ωB97M-V/SMD//B3LYP-D4 with no outer waters gives [Ce(H2PO4)(OH)(H2O)6]²⁺(aq) (dodecahedral, singlet, ligand bound by 1 phosphoryl O, protonated at phosphoryl O ×2; ligand, in any protonation state: phosphate) an intrinsic atomic orbital charge on Ce of 1.46 e, an intrinsic atomic orbital charge on the H2PO4 ligand of -0.55 e, an intrinsic atomic orbital charge on the hydroxide ligand of -0.16 e, a mean intrinsic atomic orbital charge per water ligand of 0.21 e and an intrinsic atomic orbital charge on the most positive H of 0.442 e.
r2SCAN predicts that solute Ru atoms in zirconium diboride (P6/mmm, no. 191) (rich limits from the elemental reference phases or the onset of spontaneous vacancy formation, neglecting secondary compound phases) (remark: this method missed its lab check; may not be converged with the cell's size; this route is in doubt) has an equilibrium activation energy of diffusion by Zr vacancies, from its most stable site (Zr-rich) of 10.14 eV and an equilibrium activation energy of diffusion by Zr vacancies, from its most stable site (B-rich) of 6.39 eV.
DD-PBE0 on HSE06 geometries gives the Va_In–Va_P center in zinc-blende indium phosphide (charge -1, spin 1/2, about C3v symmetry, nucleus: In with 4 P at 2.56 to 2.58 Å, 4.01 Å from the atom with the most spin, mean of 6 alike) (remark: this charge is never the stable one; the isotropic part lacks core polarization) an isotropic ¹¹⁵In hyperfine coupling a of 37.9 MHz and an axial ¹¹⁵In hyperfine coupling b (A∥ = a + 2b) of 2.39 MHz.
r²SCAN+rVV10 on rescaled rev-vdW-DF2 geometries predicts that Ga in place of one Co atom 4.1 Å below the Al/Co-terminated CoAl(110) surface (remark: the same calculation in rev-vdW-DF2 missed its lab check on pure metals; the slab may have a lower magnetic state) has a substitution energy (Ga taken from gaseous GaH3 minus 3/2 H2, Co returned to ferromagnetic solid Co) of 0.53 eV.
rev-vdW-DF2 predicts that AlH(CH3)2Cl adsorbed on Al-terminated Al3Ta(110) has a net Bader charge on the adsorbate of -0.90 e, a work function change on adsorption (one adsorbate per 1.4 nm²) of 0.27 eV and a highest harmonic wavenumber of the adsorbate of 3009 cm-1.
ωB97X-D3(BJ) predicts that gaseous ZrCl4(SMe2) (name: tetrachloro(dimethyl sulfide)zirconium) has a zero-point energy of 2.277 eV.
r2SCAN gives polar orthorhombic HfO2 (Pca2₁) with N on 3.12% of anion sites, charge-compensated by vacancies on 1.56% of O sites (mechanically free, Hf32O61N2 cell, homogeneous polarization reversal along the pathway through the tetragonal polymorph) (remark: not checked against measurements) a switching barrier of 71.8 meV per formula unit, an energy of the reversed state relative to the start, with the dopants left in place of 13.9 meV per formula unit and a spontaneous polarization (half the charge switched along c) of 48.4 μC/cm².
HSE06 ΔSCF on r²SCAN geometries predicts that a Ga atom (neighbours O at 1.84, 1.85, 1.85 and 1.95 Å; nearest metal In at 3.13 Å) in a-InGaO (In:Ga = 2:1) (pristine, quenched model 2) (remark: not checked against measurements; a learned potential made the glass) has a core-level Ga 2p binding-energy shift (relative to its element's mean in the defect-free film) of 0.06 eV.
r2SCAN predicts that an O atom (bonded to 2 Ga and 1 Zn; 2.47 Å from the defect) at an O vacancy holding one H (charge -1; as H on metal; the missing O was bonded to 2 In and 1 Ga; nearest metals Ga at 1.8 Å, In at 1.8 Å, In at 2.0 Å, Ga at 3.2 Å and Ga at 3.2 Å) in amorphous 1:3:2 indium-gallium-zinc oxide (remark: not checked against measurements; a learned potential made the glass; it may ionize in a larger cell; metals trap two of the electrons, and in HSE06 such forms are almost never as stable as charge +1; without the cell's charged background, about 0.2 eV higher per unit of positive charge; with the core hole its sign may differ) has an initial-state O 1s binding-energy shift (relative to its element's mean in the defect-free film) of 0.12 eV and an initial-state O 1s binding-energy shift (relative to the same atom without the defect) of -0.23 eV.
RPBE on r²SCAN+rVV10 geometries predicts that one Hf atom on free-standing graphene with a Stone-Wales defect (remark: the same calculation in r2SCAN+rVV10 missed its lab check) has a binding energy (at its deepest site, against the free atom, positive if bound) of 2.87 eV, an energy relative to the free atom (at the transition state for passing through) of 0.47 eV, an energy relative to an adatom on the pristine sheet (at its deepest site) of -1.98 eV and an energy relative to an adatom on the pristine sheet (at the transition state for passing through) of 1.35 eV.
r²SCAN on HSE06 geometries predicts that Cu on Hf's site in HfZrO4 (Pc) (polar orthorhombic phase, Hf and Zr in alternate (001) planes, charge -2, spin 1/2, about C1 symmetry, nucleus: Cu with 5 O at 1.99 to 2.21 Å, part of the defect and with the most spin) has a net spin on the atom (in its Voronoi cell) of 0.690 electrons.
LDA on r²SCAN+rVV10 geometries predicts that a freestanding (100)-oriented tetragonal ZrO2 (P42/nmc) thin film with a thickness of 8 cation layers (indices for (a, b, c) = (3.6, 3.6, 5.2) Å, 3 NH3(ads) per 37 Å² on each side) (remark: not checked against measurements; rough, as the bare film leaves this phase) has an energy change from the bare film (per NH3 taken up, negative if favorable) of -1.082 eV.